| crystal | space group | case | method | remark | result |
|---|---|---|---|---|---|
| Ni2SnO4 | Fd-3m | using the Ni2GeO4 cell parameters | r²SCAN+rVV10 | - | largest spin moment on one atom 1.641 μB |
| Sn2TiTe6 | C2/m | - | rVV10 | - | volume 31.8 Å³ per atom |
| CaCu4P2 | R-3m | (0001) biaxial strain, ε = +0.5% | PBEsol | - | volume 14.4 Å³ per atom |
| Ba2ScFeO6 | Fm-3m | - | r2SCAN | not the ground state | lowest optical phonon at the zone centre (negative if imaginary) 133.8 cm⁻¹ |
| ordered SrS0.5Se0.5 | R-3m | - | AM05 | - | energy relative to the P4/mmm structure -8.31 meV/atom |
| WCu4 | R-3m | - | PBEsol | - | density of states within about 0.2 eV of the Fermi level 0.428 states/eV per atom; elastic constant C11 234.1 GPa; elastic constant C12 220.3 GPa; elastic constant C13 118.8 GPa; elastic constant C33 301.5 GPa; elastic constant C44 64.76 GPa |
| KAgTl2O2 | Cm | - | EV93 | - | mean electron mass 0.39 electron masses |
| Ti3Mo3Si4 | Amm2 | - | HISS | - | calculated band gap 0.00 eV |